Calculated properties

When La2PdS5 (Pc) is calculated with r2SCAN+rVV10, the theoretical direct band gap is 0.29 eV.

We ran HSE06 on Fe2HfSi (Fm-3m) and found that its theoretical electronic band gap is 2.0 eV.

When AuGaO5Si (P1) is calculated with r2SCAN, the average volume per atom is 14 Å3/atom.

When Ca5Ge6O28SiTeZr3 (Pm) is calculated with r2SCAN, the ΔHf is -2.6 eV atom⁻¹.

When Ni3O5V (P2_1/m) is calculated with r2SCAN+U, the average volume per atom is 10 Å3/atom.

When CrO7Sb2 (C2/c) is calculated with r2SCAN+U+rVV10, the average volume per atom is 11 Å3/atom.

When CoO6Sn2 (P2) is calculated with r2SCAN+U+rVV10, the maximum local moment m_max is 1.04 Bohr magnetons, the saturation magnetisation μ_0M_s is 0.03 T and the lowest energy among non-FM spin configurations, referenced to FM is -16 meV per magnetic atom.

When Nd3Sb5Ti (P6_3/mcm) is calculated with r2SCAN+rVV10, the mass density is 7.55 g/cc, the E_hull (compound itself excluded from the hull) is 29 meV atom⁻¹ and the electronic DOS g(EF) is 0.35 per eV per atom.

We ran r2SCAN on Co2Ge3Pd3 (P6_3/mcm) and found that its net magnetization is 0.2 Bohr magnetons per atom.

When Cu2MoTe5 (P2) is calculated with r2SCAN+rVV10, the mass density is 5.94 g/cc, the E_hull (compound itself excluded from the hull) is 71 meV atom⁻¹ and the cohesion energy is 3.43 eV atom⁻¹.

When AsGdO3 (Cm) is calculated with r2SCAN, the mass density is 6.13 g/cc, the E_hull (compound itself excluded from the hull) is 112 meV atom⁻¹ and the cohesion energy is 5.56 eV atom⁻¹.

When Sn5Ge4 (R-3m) is calculated with r2SCAN, the ΔHf is 0.1 eV atom⁻¹.

When Bi2O3 (Cmc21) is calculated with r2SCAN, the mass density is 8.12 g/cc, the E_hull (compound itself excluded from the hull) is 45 meV atom⁻¹ and the cohesion energy is 3.83 eV atom⁻¹. Experimentally, Bi2O3 (bismite, P21/c) has a density of 9 g/cm³. Experimentally, Bi2O3 (monoclinic, P21/c) has a cohesive energy of 3.573 eV per atom (0 K).

When Au2CuGeP2 (P-1) is calculated with r2SCAN+rVV10, the net magnetization is 0.0 Bohr magnetons per atom.

We ran r2SCAN+rVV10 on CrNb4S16Ta18W (Pm) (remark: the magnetic order is undecided) and found that its net magnetization is 0.0 Bohr magnetons per atom.

We ran r2SCAN+rVV10 on IrRuSe4 (Pnma) and found that its ΔHf is -0.5 eV atom⁻¹.